At the LAK on r2SCAN geometries level, an O atom (bonded to 2 In and 2 Zn; 3.28 Å from the defect) at interstitial H (charge -1; as a hydroxyl; nearest metals Zn at 2.5 Å, Zn at 2.6 Å, Zn at 2.6 Å, In at 2.9 Å and In at 2.9 Å) in a-InGaZnO (In:Ga:Zn = 5:1:3) (remark: such values missed their lab check; a learned potential made the glass; metals trap two of the electrons, and in HSE06 such forms are almost never as stable as charge +1; includes a lasting rearrangement of the glass; the sign means little, as η is near 1) shows a quadrupole coupling C_Q of ¹⁷O of -1.72 MHz.
According to r2SCAN meta-GGA, an O atom (bonded to 1 Ga and 2 Zn at 1.80 to 1.97 Å) in InGaZnO4 in a low-density amorphous state at 4.75 g/cm³ (defect-free, quenched sample 4) (remark: such values missed their lab check; a learned potential made the glass) has a quadrupole coupling C_Q of ¹⁷O of 4.68 MHz and a field-gradient asymmetry η of 0.35.